With r2SCAN, we obtain for cubic Ti₃ZnLi₂O₈ (P2₁3) (under biaxial strain of +1.6% in the (001) plane) a ρ of 3.950 g/cm^3, an average nearest-neighbour interatomic distance of 1.922 Å, a shortest bond length from Ti to its first coordination sphere of 1.857 Å, a first-shell Ti bond distance (max.) of 2.095 Å and a strain perpendicular to the (001) plane of -1.701 %. When unstrained Ti3ZnLi2O8 (ordered spinel, P4332) is measured, the density is 3.97 g/cm³ (X-ray density). Calculations on tetragonal Al₄P₃Sb (P4̄m2) with r2SCAN yield a ρ of 2.977 g/cm^3, an average nearest-neighbour interatomic distance of 2.422 Å, a lattice parameter a of 3.994 Å, a c lattice constant of 11.28 Å and an average P-site bond length (4 nearest neighbors) of 2.397 Å. Calculations on rhombohedral NiCl₃ (R3̄) with rev-vdW-DF2 yield a ρ of 3.352 g/cm^3, an average nearest-neighbour interatomic distance of 2.285 Å, a lattice parameter a of 5.842 Å, a c lattice constant of 16.60 Å and an average Ni-site bond length (6 nearest neighbors) of 2.286 Å. With rev-vdW-DF2, we obtain for monoclinic SnFBr (C2/m) a ρ of 4.575 g/cm^3, an average nearest-neighbour interatomic distance of 2.454 Å, a lattice parameter a of 10.76 Å, a lattice parameter b of 4.061 Å, a c lattice constant of 7.472 Å and a lattice angle β of the conventional cell of 104.7 deg. Calculations on trigonal CdHg₂SeTe₂ (P3m1) with r2SCAN yield a ρ of 7.035 g/cm^3, an average nearest-neighbour interatomic distance of 2.763 Å, a lattice parameter a of 4.554 Å, a c lattice constant of 11.14 Å and an average Cd-site bond length (4 nearest neighbors) of 2.759 Å. Calculations on trigonal CuRbGeF₆ (P312) with PBEsol yield a ρ of 3.677 g/cm^3, an average nearest-neighbour interatomic distance of 1.976 Å, a lattice parameter a of 5.498 Å, a c lattice constant of 5.791 Å and an average Cu-site bond length (6 nearest neighbors) of 2.225 Å. Calculations on monoclinic Ti₄MoNbSi₂C₈ (Pm) with r2SCAN yield a ρ of 4.433 g/cm^3, an average nearest-neighbour interatomic distance of 1.961 Å, a lattice parameter a of 5.790 Å, a lattice parameter b of 3.259 Å, a c lattice constant of 10.57 Å and a lattice angle β of the conventional cell of 91.42 deg. With r2SCAN, we obtain for monoclinic Ti₂CoTe₄ (C2/m) a ρ of 7.034 g/cm^3, an average nearest-neighbour interatomic distance of 2.656 Å, a lattice parameter a of 13.96 Å, a lattice parameter b of 3.826 Å, a c lattice constant of 6.615 Å and a lattice angle β of the conventional cell of 117.3 deg. Calculations on orthorhombic Sn₂PbMgTe₄ (Imma) (Imma ordering, 62% unlike pairs) with r2SCAN yield a ρ of 6.418 g/cm^3, an average nearest-neighbour interatomic distance of 3.114 Å, a lattice parameter a of 8.953 Å, a lattice parameter b of 12.65 Å and a c lattice constant of 8.952 Å. With r2SCAN, we obtain for rhombohedral ZnCo₂Mn (R3̄m) (remark: not the ground state; doubtful) a ρ of 8.391 g/cm^3, an average nearest-neighbour interatomic distance of 2.473 Å, a lattice parameter a of 4.037 Å, a c lattice constant of 10.02 Å and an average Co-site bond length (8 nearest neighbors) of 2.483 Å. With r2SCAN+rVV10, we obtain for hexagonal GeSSe (P6₃mc) a ρ of 4.773 g/cm^3, an average nearest-neighbour interatomic distance of 2.470 Å, a lattice parameter a of 3.507 Å, a c lattice constant of 12.00 Å and an average Ge-site bond length (6 nearest neighbors) of 2.483 Å. Experimentally, GeSSe (β) has a density of 3.6 g/cm³ (after shock compression). With r2SCAN, we obtain for monoclinic InLaRb₂Te₄ (P2/m) a ρ of 4.969 g/cm^3, an average nearest-neighbour interatomic distance of 3.251 Å, a lattice parameter a of 8.029 Å, a lattice parameter b of 4.547 Å, a c lattice constant of 8.976 Å and a lattice angle β of the conventional cell of 107.5 deg. Calculations on monoclinic Nb₄Te₅S₃ (Cm) with r2SCAN+rVV10 yield a ρ of 6.194 g/cm^3, an average nearest-neighbour interatomic distance of 2.595 Å, a lattice parameter a of 27.46 Å, a lattice parameter b of 3.548 Å, a c lattice constant of 6.117 Å and a lattice angle β of the conventional cell of 95.78 deg. With r2SCAN, we obtain for hexagonal SnPt₂ (P6₃/mmc) a ρ of 16.50 g/cm^3, an average nearest-neighbour interatomic distance of 2.703 Å, a lattice parameter a of 4.557 Å, a c lattice constant of 5.694 Å and an average Sn-site bond length (11 nearest neighbors) of 2.867 Å. Calculations on tetragonal K₃CsCl₈F₄ (I4/mmm) with HSE06 yield a ρ of 2.360 g/cm^3, an average nearest-neighbour interatomic distance of 2.325 Å, a lattice parameter a of 7.813 Å, a c lattice constant of 14.06 Å and an average Cs-site bond length (4 nearest neighbors) of 2.907 Å. Calculations on MgCdS2 (Cm) with HSE06 yield a ρ of 3.465 g/cm^3, an average nearest-neighbour interatomic distance of 2.479 Å, a lattice parameter a of 13.26 Å, a lattice parameter b of 8.189 Å, a c lattice constant of 9.706 Å and a lattice angle β of the conventional cell of 133.0 deg. With HSE06+D3, we obtain for triclinic As₂SO₂ (P1) (P1 ordering, 44% unlike pairs) a ρ of 3.418 g/cm^3, an average nearest-neighbour interatomic distance of 1.877 Å, a lattice parameter a of 5.360 Å, a lattice parameter b of 6.191 Å and a c lattice constant of 6.480 Å. With PBEsol, we obtain for trigonal Bi₂PrZn₃ (P3̄m1) a ρ of 9.324 g/cm^3, an average nearest-neighbour interatomic distance of 2.963 Å, a lattice parameter a of 4.921 Å, a c lattice constant of 6.412 Å and a d_avg (Zn site to first-shell neighbours) of 3.111 Å. With r2SCAN, we obtain for rhombohedral ZnMg₄Se₅ (R3̄m) a ρ of 4.610 g/cm^3, an average nearest-neighbour interatomic distance of 2.711 Å, a lattice parameter a of 3.844 Å, a c lattice constant of 47.06 Å and an average Mg-site bond length (6 nearest neighbors) of 2.728 Å. Calculations on monoclinic Mg₂Ge₂P₃As (C2) with HSE06 yield a ρ of 3.313 g/cm^3, an average nearest-neighbour interatomic distance of 2.395 Å, a lattice parameter a of 12.17 Å, a lattice parameter b of 5.792 Å, a c lattice constant of 5.832 Å and a lattice angle β of the conventional cell of 118.1 deg. Calculations on monoclinic C₇H₄Br₂S (P2₁/m) with r2SCAN+D3(BJ) yield a ρ of 2.386 g/cm^3, an average nearest-neighbour interatomic distance of 1.310 Å, a lattice parameter a of 4.013 Å, a lattice parameter b of 14.03 Å, a c lattice constant of 6.954 Å and a lattice angle β of the conventional cell of 95.78 deg. With r2SCAN, we obtain for orthorhombic CaBa₂As₂ (Cmc2₁) a ρ of 4.275 g/cm^3, an average nearest-neighbour interatomic distance of 3.067 Å, a lattice parameter a of 4.774 Å, a lattice parameter b of 18.08 Å, a c lattice constant of 8.364 Å and an average Ca-site bond length (4 nearest neighbors) of 2.944 Å. Calculations on orthorhombic Ta₅CoNb₂ (Imm2) with r2SCAN yield a ρ of 14.02 g/cm^3, an average nearest-neighbour interatomic distance of 2.726 Å, a lattice parameter a of 3.266 Å, a lattice parameter b of 4.632 Å, a c lattice constant of 18.00 Å and an average Co-site bond length (8 nearest neighbors) of 2.745 Å. Calculations on monoclinic C₆H₄BrNO (P2₁) with r2SCAN+D3(BJ) yield a ρ of 2.002 g/cm^3, an average nearest-neighbour interatomic distance of 1.213 Å, a shortest bond length from Br to its first coordination sphere of 1.895 Å and a first-shell Br bond distance (max.) of 1.895 Å.